First-principles data

[HSE06+D3(BJ)] Ti2VSSe5 [#156], +4.5% [11-20]/[1-100] shear strain: net magnetic moment = 0.13 μB/atom
[DFT-LDA] MnFeGe [#59], under 6 GPa pressure: net magnetic moment = 1.53 μB/atom
[TM] HfMnGaC [#187]: net magnetic moment = 0.35 μB/atom
[DFT-LDA] Ti3CrSe8 [P-3m1]: net magnetic moment = 0.21 μB/atom
[r2SCAN meta-GGA] ZrMn6GaSn5 [#187], with the lattice vectors of ZrMn6GaPb5: net magnetic moment = 1.73 μB/atom
[DFT (PBEsol)] CsPrCdSe3 [#63]: net magnetic moment = 0.33 μB/atom
[mBEEF] CsFeSb [#129]: net magnetic moment = 0.00 μB/atom
[HSE06 hybrid DFT] MgCdCoAs2O8 [#1], (001)-plane biaxial strain: +0.8%: net magnetic moment = 0.23 μB/atom
[r2SCAN meta-GGA] NaPuCO5 [#194], (11-20)-plane biaxial strain: +2.4%: net magnetic moment = 0.38 μB/atom
[SCAN] HfTi2VO8 [#21], (100)-plane biaxial strain: +1.6%: net magnetic moment = 0.08 μB/atom
[rMGGAC] La2Rh4FeP3 [#115]: net magnetic moment = 0.29 μB/atom
[optPBE-vdW] Ca3CoO [Pm-3m], spins parallel: net magnetic moment = 0.16 μB/atom
[DFT (PBEsol)] monoclinic FeNbO4 [P2/c], +2% biaxial strain in the (001) plane: net magnetic moment = 0.83 μB/atom
[r2SCAN meta-GGA] PuIn3 [#123], (001)-plane biaxial strain: +2.4% (remark: not the ground state): net magnetic moment = 0.00 μB/atom
[DFT (PBEsol)] Sc2MnNi3 [Cmmm]: net magnetic moment = 0.66 μB/atom
[r2SCAN meta-GGA] V7Rh6 [#166] (remark: doubtful): net magnetic moment = 0.14 μB/atom
[HSE06 hybrid DFT] Co3Pt4Cu5 [#156], with the lattice vectors of Co3Ag4Cu5 (remark: doubtful: the cell isn't fully relaxed): net magnetic moment = 0.60 μB/atom
[DFT (PBEsol)] TaCo3 [I4/mmm]: net magnetic moment = 0.50 μB/atom
[DFT (PBEsol)] Fe4NiGa2 [#166], (0001)-plane biaxial strain: -1.5%: net magnetic moment = 1.17 μB/atom
[DFT (PBEsol)] MnFePt2Ni2 [P2]: net magnetic moment = 0.00 μB/atom
[DFT (PBEsol)] Co [#166]: net magnetic moment = 1.59 μB/atom; vs measured: Co (P63/mmc): saturation moment per atom 1.716 μB
[SCAN+rVV10] PtCoNi4 [#47], with the lattice vectors of MnCoNi4: net magnetic moment = 0.85 μB/atom
[DFT-LDA] FePd2Ni [#10], under 8 GPa pressure: net magnetic moment = 1.06 μB/atom
[PBEsol+U] LuCr2AlO6 [#146]: net magnetic moment = 0.60 μB/atom
[rev-vdW-DF2] TiNiCl6 [#162]: net magnetic moment = 0.25 μB/atom
[DFT (PBEsol)] Sc4NiIn3 [#123], ferromagnetic (110) planes stacked antiferromagnetically: net magnetic moment = 0.00 μB/atom
[r2SCAN meta-GGA] CoCu2 [#164], (0001)-plane biaxial strain: -3%: net magnetic moment = 0.58 μB/atom
[MS-B86bl] MnAsSiO [#51] (remark: not the ground state): net magnetic moment = 0.83 μB/atom
[DFT (PBEsol)] MnNi6Ga [P-6m2]: net magnetic moment = 0.62 μB/atom
[HSE06 hybrid DFT] V2SSe3 [Pmn21]: net magnetic moment = 0.38 μB/atom
[vdW-DF-cx] Mn2MoSeTe5 [#8] (remark: doubtful): net magnetic moment = 0.45 μB/atom
[DFT (PBEsol)] Co2PdSiO4 [#42]: net magnetic moment = 0.74 μB/atom